DFT results

formula  space group  system  method  result
ZrNCl  -  two-dimensional structure  HSE06@PBE  ionization energy 7.10 eV
TiMoRu3Co3  P4mm, tetragonal  -  DFT-PBEsol  density of states within about 0.2 eV of the Fermi level 1.138 states/eV per atom
InGaN2  P3m1, trigonal  +1% biaxial strain in the (10-10) plane  PET-MAD-S 1.6 (machine-learned potential)  lowest optical phonon at the zone centre (negative if imaginary) 110.8 cm⁻¹
Sc4In3GaN8  Pm, monoclinic  -  MACE-MPA-0 (machine-learned potential)  bulk modulus 174 GPa